Q: What does r2SCAN+rVV10 give for a neutral Se vacancy (V_{Se}) (site 1 of 6) in W3ReS2Se6 (No. 6) (calculated in a cell of 24 atoms) (remark: doubtful: the cells may differ in a second way, such as a distortion that only some of them made, so their differences needn't come from the stated change)?
A: The D(E) averaged from about 0.4 eV below to about 0.4 eV above E_F is 0.252 states/eV per atom.

Q: What does DFT-r2SCAN give for K on the Ba site (K_{Ba}) in BaFeNiP2 (No. 44) (1-in-6 replacement)?
A: The D(E) averaged from about 0.4 eV below to about 0.4 eV above E_F is 0.499 states/eV per atom, the total magnetization of the cell is 0.001 μ_B and the highest spin magnetic moment among all atomic sites is 2.367 μ_B.

Task: estimate the optPBE-vdW result for Sr2Au3Ag (No. 8).
Answer: D(E) averaged from about 0.4 eV below to about 0.4 eV above E_F 0.323 states/eV per atom

Q: What does HSE12s give for N on the C site (N_{C}) (site 1 of 3) in Ti4MoC5 (No. 166) (1-in-20 replacement)?
A: The D(E) averaged from about 0.4 eV below to about 0.4 eV above E_F is 0.203 states/eV per atom.